Calculated properties

compound; space group; functional; shear modulus [GPa]; Young's modulus [GPa]; Poisson ratio; density [g/cm³]; hydrostatic bulk modulus [GPa]; universal anisotropy index; measured
Ba₂CaAg₃Bi₄; P-4m2, #115; r²SCAN+rVV10; 20.6; 53.8; 0.31; 7.99; 46.3; 0.04; -
CaAl2O4; P21; r²SCAN; 50.1; 126; 0.26; 2.94; 83.4; 0.26; CaAl2O4 (P21/c): density 2.98 g/cm³ (printed as relative density)